{"formula": "F-doped ZnO (P63mc, 1.39% of O sites substituted, 5.9×10²⁰ cm⁻³)", "case": "periodic array of neutral dopants, at the undoped r2SCAN lattice, no spin-orbit coupling", "xc": "LAK on r2SCAN geometries", "remark": "not checked against measurements", "scattering potential of the dopant for conduction electrons (product of cell volume and r.m.s. matrix element, wave vector change 0.40 Å⁻¹, 0.54 eV from the band edge) [eV Å³]": 80}
{"formula": "diamond-cubic Ge", "sg": "Fd-3m", "case": "Li at a substitutional site, charge -3, Li relaxed off the site, like an interstitial beside a vacancy, no free-carrier scattering, 1e20 defects/cm³", "xc": "r2SCAN + T-matrix and Boltzmann transport", "remark": "this method missed its lab check on dopants that give free carriers; rough, as its electronic state depends on the k-points; rough, as an atom is too loosely held to be harmonic; sensitive to a small gap between the defect's levels", "⟨τph-def⁻¹⟩ at 0.5 THz [ns⁻¹]": 0.34, "⟨τph-def⁻¹⟩ at 1 THz [ns⁻¹]": 7.0, "⟨τph-def⁻¹⟩ at 1.5 THz [ns⁻¹]": 100, "⟨τph-def⁻¹⟩ at 2 THz [ns⁻¹]": 120, "⟨τph-def⁻¹⟩ at 3 THz [ns⁻¹]": 120, "⟨τph-def⁻¹⟩ at 4 THz [ns⁻¹]": 99}
{"formula": "gaseous GeF4(NMe3)", "case": "name: tetrafluoro(trimethylamine)germanium", "xc": "binary-encounter-Bethe (BEB) theory on Hartree-Fock orbitals with an ωB97M-V threshold", "remark": "not checked against measurements", "total ionisation cross section σ_ion for 100 eV electrons [Å²]": 15.1, "total ionisation cross section σ_ion for 200 eV electrons [Å²]": 13.2, "total ionisation cross section σ_ion for 500 eV electrons [Å²]": 8.35, "total ionisation cross section σ_ion for 1000 eV electrons [Å²]": 5.22}
{"formula": "splitting of chemisorbed SiHI₃ into adsorbed SiHI₂ and an iodine adatom on Si-terminated TaSi₂(10-12)", "xc": "harmonic transition-state theory on rev-vdW-DF2", "remark": "this method missed its lab check on barriers", "decadic logarithm of the forward rate coefficient in s⁻¹ at 200 °C": 10.5, "decadic logarithm of the forward rate coefficient in s⁻¹ at 300 °C": 10.8, "decadic logarithm of the forward rate coefficient in s⁻¹ at 400 °C": 11.1, "log10 of the reaction probability per incident gas molecule at 300 °C": -0.8}
{"formula": "isolated neutral Zr–La atom pair", "case": "lowest electronic state found, relative to the separate atoms", "xc": "scalar-relativistic MP2", "remark": "not checked against measurements", "interaction potential at an internuclear distance of 1.4 Å [eV]": 50.79, "interaction potential at an internuclear distance of 1.5 Å [eV]": 32.44, "interaction potential at an internuclear distance of 1.6 Å [eV]": 20.07, "interaction potential at an internuclear distance of 2 Å [eV]": -0.238, "interaction potential at an internuclear distance of 2.2 Å [eV]": -2.288, "interaction potential at an internuclear distance of 2.4 Å [eV]": -2.511}
{"formula": "monoclinic InGaZnO₄ (indium gallium zinc oxide)", "sg": "P2/m", "case": "interstitial F, with its cations ordered, in its lowest form at each charge", "xc": "DD-r2SCAN", "remark": "not checked against measurements", "lowest eigenvalue of the elastic dipole tensor in charge state -1, with the Fermi level at the VBM (positive for lattice expansion) [eV]": 2.1, "middle eigenvalue of the elastic dipole tensor, charge state -1, EF at the valence band maximum (positive for lattice expansion) [eV]": 9.9, "P_max(q = -1, EF = E_VBM), largest eigenvalue of the elastic dipole tensor (positive = expansion) [eV]": 13.7}
{"formula": "M-phase (P21/c) HfO₂ (001) film with 6 layers of metal ions and vacuum on both sides", "case": "2×1 cell, bare, doped with 2 N for O and 1 O vacancy per 53 Å² cell, dopants in the outermost cation layer", "xc": "one-shot HSE06 on r2SCAN+rVV10 orbitals and geometries", "remark": "not checked against measurements", "dopant solution energy referenced to NH₃ (taken up) and H₂O (released) [eV per N]": 2.465}
{"formula": "β-Si3N4", "sg": "P63/m", "case": "interstitial Si, charge -3, spin 1/2, about C3h symmetry, nucleus: N with 3 Si at 1.74 to 1.76 Å, 3.77 Å from the atom with the most spin, mean of 6 alike", "xc": "PBEsol on HSE06 geometries", "¹⁴N isotropic hyperfine coupling constant [MHz]": 0.06, "nitrogen-14 anisotropic hyperfine parameter (A∥ − a)/2 [MHz]": 0.24, "¹⁴N quadrupole coupling constant e²qQ/h [MHz]": -2.29, "spin density integrated over the atom's Voronoi cell [electrons]": 0.009}
{"formula": "wurtzite GaN alloyed with Gd at 41.7% of the cation sites", "case": "stress-free, one quasi-random Ga28Gd20N48 cell", "xc": "GGA-PBEsol", "remark": "not checked against measurements", "piezoelectrically stiffened longitudinal sound velocity along the c axis [km s⁻¹]": 5.39}
{"formula": "Zr at the (10-11)[1-210] symmetric tilt grain boundary in hcp Ru", "case": "one solute atom per 0.66 nm²", "xc": "r²SCAN", "remark": "only its sign was checked against measurements", "Rice-Wang strengthening energy per solute atom (positive = strengthening, negative = embrittling), solute left at its as-cleaved site [eV]": -0.62, "change in ideal work of separation per area, solute remaining where cleavage leaves it [J/m^2]": -0.15}
{"formula": "AlN(0001), with three F for every four top Al atoms", "case": "surface Al atom (bonded to F and 3 N; 1.7 Å below the adsorbate-free surface's top heavy atom; one of 4 alike) beside reacted SiCl4 (split into Cl3Si (on F) and Cl (on Al)), coverage 1.00 per nm²", "xc": "r2SCAN on r2SCAN+rVV10 geometries", "remark": "the slab has an unscreened polarization field; other products may be lower", "Al Bader charge (ground state) [e]": 2.43, "Bader atomic charge q(Al) in the core-hole final state, hole charge counted [e]": 2.78, "spread of the Al 2p3/2 initial-state shifts across like atoms (highest minus lowest) [eV]": 0.30}
{"formula": "isolated neutral Ca–Ru atom pair", "case": "lowest electronic state found, relative to the separate atoms", "xc": "scalar-relativistic MP2", "remark": "not checked against measurements; less sure, as one determinant describes the pair poorly", "interaction potential at an internuclear distance of 2 Å [eV]": -0.695}
{"formula": "CsCl-type ScAl", "xc": "r2SCAN + spin-orbit coupling", "remark": "not checked against measurements", "ballistic conductance per unit area across the (001) plane [×10¹⁵ S/m²]": 0.378, "ballistic conductance per unit area across the (110) plane [×10¹⁵ S/m²]": 0.385, "ballistic conductance per unit area across the (111) plane [×10¹⁵ S/m²]": 0.379, "average Sharvin conductance per unit area over all plane orientations [×10¹⁵ S/m²]": 0.382}
{"formula": "wurtzite-type AlN with magnesium substituted on 25% and tantalum on 12.5% of the cation sites", "case": "(0001) film at 0% biaxial strain, one quasi-random Al30Mg12Ta6N48 cell, single domain", "xc": "r2SCAN+rVV10", "remark": "this method missed its lab check", "piezoelectric modulus d33,f of a laterally clamped film along the surface normal [pm/V]": 8.82}
{"formula": "amorphous indium-gallium oxide (1:1 In:Ga)", "case": "O atom (neighbours Ga at 1.82 Å (which has 4 O), In at 2.03 Å (6 O), In at 2.16 Å (6 O)), defect-free, quenched sample 4, 1 eV broadening, energy scale calibrated to ZnO's measured peak", "xc": "r2SCAN with a full core hole", "remark": "not checked against measurements; a learned potential made the glass", "σ_peak (O K-edge absorption, 1st of 4 peaks) [Mb]": 0.93, "σ_abs at O K-edge peak 2 of 4 [Mb]": 0.82, "O K-edge NEXAFS cross section at the 3rd of 4 maxima [Mb]": 0.67, "O K-edge absorption cross section at the 4th of 4 peaks [Mb]": 0.32}
{"formula": "W(110) with 5.3 Cl per nm² on its terrace", "case": "etch step *WOCl3 + *Cl → WOCl4(g) (the W is an adatom, and takes Cl from the terrace), 1.13 nm² cell", "xc": "rev-vdW-DF2//r2SCAN+rVV10", "remark": "not checked against measurements", "ΔE‡ [eV]": 0.71, "reverse activation barrier relative to an intermediate [eV]": 0.16, "effective barrier including desorption, defined as the largest rise from any state to a later state [eV]": 4.78}
{"formula": "the gas-phase dissociative ionization e⁻ + Co(CO)2(NO)(N2) → Co(CO)2(N2)⁺ + NO + 2 e⁻", "xc": "PBE0-D3(BJ)//ωB97X-D3(BJ)", "remark": "not checked against measurements", "thermochemical threshold at 0 K [eV]": 8.69}
{"formula": "gaseous MnMe2⁻", "case": "quintet, anion of: dimethylmanganese", "xc": "ωB97X-D3(BJ)", "Mn Hirshfeld charge [e]": -0.05, "Hirshfeld charge on each CH3 ligand [e]": -0.48, "Hirshfeld atomic spin population of manganese": 4.08, "Hirshfeld Nα − Nβ for each methyl ligand": -0.04}
{"formula": "aqueous cleavage of the Si-O bond of Si(OH)3-OC2H5 (a cluster model of deposited SiO2) by HF2⁻", "case": "3 further explicit waters, etchant at 1 mol/L, associative path", "xc": "ωB97M-V/C-PCM//B3LYP-D4", "remark": "this method missed its lab check", "Gibbs energy change ΔG for forming the prereaction complex from the separated reactants at 25 °C [kJ/mol]": 8.1, "activation free energy ΔG‡ from the isolated reactants to TS1 at 25 °C (H transfer with formation of the Si-F bond) [kJ/mol]": 45.1, "G(first intermediate, adduct) − G(separated reactants) at 25 °C [kJ/mol]": 31.7, "TS2 free energy vs. free reactants (2 H transfers, 25 °C) [kJ/mol]": 48.8, "relative Gibbs energy of the adduct INT2 (25 °C, separated reactants as zero) [kJ/mol]": 28.1, "G_rel of the product complex (25 °C, reference: infinitely separated reactants) [kJ/mol]": -4.2}
{"formula": "amorphous indium-zinc oxide (1:5 In:Zn)", "case": "O atom (of a hydroxyl; neighbours Zn at 1.97 Å (which has 5 O), Zn at 2.03 Å (5 O), Zn at 2.10 Å (5 O); H at 0.969 Å; 0.97 Å from the defect) at interstitial H (charge +1; as a hydroxyl; nearest metals Zn at 2.4 Å, Zn at 2.5 Å, Zn at 2.6 Å, Zn at 2.6 Å and Zn at 2.7 Å)", "xc": "LAK on r2SCAN geometries", "remark": "such values missed their lab check; a learned potential made the glass; includes a lasting rearrangement of the glass", "¹⁷O quadrupolar coupling constant C_Q [MHz]": -6.97, "quadrupolar asymmetry": 0.10}
{"formula": "electron-impact dissociative attachment of PtBr₂(CO)₂ gas forming PtBr(CO)₂ and Br⁻", "xc": "PBE0-D3(BJ)//ωB97X-D3(BJ)", "remark": "not checked against measurements", "thermochemical threshold at 0 K [eV]": -0.41}
{"formula": "F_O in the TiN(001)/a-HfO₂/TiN(001) stack", "case": "4.5 Å from the electrode's outer plane at interface 1, in the amorphous HfO2, at a site bonded to 3 Hf, 8.6×10¹³ per cm²", "xc": "r²SCAN", "remark": "one site in one model", "defect charge state q at the Fermi level of the electrode [e]": 1, "number of electrons transferred from the defect to the electrode (Bader)": 0.50, "Q_Bader(F) [e]": -0.79, "d_min of the F atom (bond to Hf) [angstrom]": 2.11}
{"formula": "amorphous indium-zinc oxide (1:1 In:Zn)", "case": "O atom (bonded to 1 In and 3 Zn; 3.41 Å from the defect) at an O vacancy (charge +2; the missing O was bonded to 2 In and 2 Zn; nearest metals Zn at 2.3 Å, In at 2.5 Å, In at 2.7 Å, Zn at 3.1 Å and Zn at 3.2 Å)", "xc": "LAK on r2SCAN geometries", "remark": "such values missed their lab check; a learned potential made the glass", "¹⁷O quadrupolar coupling constant C_Q [MHz]": -2.61}
{"formula": "hexagonal TaN (tantalum nitride)", "sg": "P-6m2", "case": "fluorine trapped by the tantalum vacancy, F next to 2 Ta and 4 N", "xc": "r²SCAN", "minimum F-Ta distance [angstrom]": 1.98, "minimum F-N distance [angstrom]": 2.29, "off-centre distance of fluorine from the closest ideal tantalum site (vacated) [angstrom]": 1.27}
{"formula": "TiSi2", "sg": "Fddd", "case": "S migration by the interstitial mechanism, at rest S takes a site of Si and pushes that atom out, with a the shortest axis and c the longest, in the slowest direction, along [100]", "xc": "r2SCAN+rVV10 + harmonic transition-state theory on rescaled r2SCAN geometries and vibrations", "remark": "not checked against measurements; most of the impurity would be trapped at vacancies, so a measured diffusivity would be lower", "base-10 logarithm of the diffusivity D (m²/s) at 100 °C": -23.9, "base-10 logarithm of the diffusivity D (m²/s) at 400 °C": -16.3, "base-10 logarithm of the diffusivity D (m²/s) at 800 °C": -12.7, "diffusion activation energy Q (from the slope of the Arrhenius plot at 400 °C) [eV]": 1.27, "log₁₀[D₀/(m² s⁻¹)] at 400 °C": -6.8}
{"formula": "addition MoO₂Br₂(g) + H₂(g) → MoH(O)(OH)Br₂(g)", "xc": "ωB97X-D3(BJ)", "singlet TS entropy relative to isolated reactants (T = 298 K, p = 1 bar) [J/(mol K)]": -110.7, "zero-point energy correction to the activation enthalpy from separated reactants (singlet pathway) [kJ/mol]": 10.6}
{"formula": "an extra N atom in amorphous W2N", "case": "mean over cells, without zero-point energy", "xc": "PBEsol on rescaled r2SCAN geometries", "remark": "not checked against measurements; the glass itself settled at a site, which makes this unsure; the glass itself settled at a saddle, which makes this unsure; leaves out a cell with no converged saddle; exchange with the host's own atoms wasn't searched, and may be easier; for H in metallic glasses such barriers are mostly above the measured ones; a learned potential made the glass", "activation energy for diffusion [eV]": 2.59}
{"formula": "dried a-SiO₂ substrate with strained Si exposed at the surface and free OH at 1.4 groups/nm²", "case": "reaction MoO2Cl2 → MoO2Cl2* (in which the surface's O-Si bond parts) at a full inhibitor layer of butanethiol (bound by BuSH → C4H9S* + H*; 0.7 per nm²), 1.45 nm² cell, gas at 10 Pa", "xc": "transition-state theory on rev-vdW-DF2//r2SCAN+rVV10", "remark": "not checked against measurements; an unconfirmed saddle; one patch of a glass that a learned potential made; the product can fall back, so it assumes a further step that takes 1 s; the slab has a lower form; with estimated vibrations", "lg(r_net / s⁻¹) per site, competing pathways excluded, T = 250 °C": -2.0, "lg(r_net / s⁻¹) per site, competing pathways excluded, T = 400 °C": -4.7, "lg(r_net / s⁻¹) per site, competing pathways excluded, T = 550 °C": -6.4}
{"formula": "hydroxylated wurtzite ZnO(0001), with 5.6 bridging OH per nm²", "case": "Al atom (in C2H6Al; bonded to 2 C, and to 2 O of the surface) of reacted AlMe2Cl (split into C2H6Al (on O) and Cl (on Zn)), coverage 0.92 per nm²", "xc": "r2SCAN on r2SCAN+rVV10 geometries", "remark": "the slab has an unscreened polarization field; other products may be lower", "Al Bader charge (ground state) [e]": 2.38, "Bader atomic charge q(Al) in the core-hole final state, hole charge counted [e]": 2.62, "ΔN_Bader of the adsorbate (core-hole state minus ground state, overestimates charge transfer)": 0.28}
{"formula": "an isolated pair of neutral Br and Hf atoms", "case": "lowest electronic state found, the interaction energy over the bare nuclei's repulsion", "xc": "scalar-relativistic r2SCAN", "remark": "not checked against measurements", "screening function at an interatomic distance of 0.35 Å": 0.0833, "screening function at an interatomic distance of 0.4 Å": 0.0647, "screening function at an interatomic distance of 0.45 Å": 0.0513, "screening function at an interatomic distance of 0.5 Å": 0.0410, "screening function at an interatomic distance of 0.6 Å": 0.0258, "screening function at an interatomic distance of 0.7 Å": 0.0167}
{"formula": "epitaxial W film lattice-matched in plane to bare Ti-terminated TiN(111)", "case": "3 monolayers", "xc": "r2SCAN+rVV10", "remark": "the slab's magnetism may be an artefact", "vacuum level relative to the Fermi level [eV]": 4.62, "closest film–substrate contact to Ti, first film layer [angstrom]": 2.73, "net Bader charge per atom of the first layer [e]": -0.53, "magnitude of the Hirshfeld spin population N↑ − N↓ per atom in the top layer [Bohr magnetons]": 0.00, "d-band center of the top layer relative to the Fermi level [eV]": 0.10}
{"formula": "the gas-phase ligand exchange Si(CH3)3(N(CH3)2) + Zn(C2H5)2 → Si(CH2CH3)(CH3)3 + Zn(N(CH3)2)(C2H5)", "xc": "PW6B95-D3(BJ)//ωB97X-D3(BJ)", "remark": "not checked against measurements", "activation enthalpy at 298 K relative to the separated reactants on the singlet surface [kJ/mol]": 115.3}